Calculated properties

HSE06 predicts that CdNa4Ge2Se6 in C2, no. 5 has a calculated direct gap Eg^dir of 2.91 eV and a calculated electronic band gap Eg with SOC included of 2.86 eV.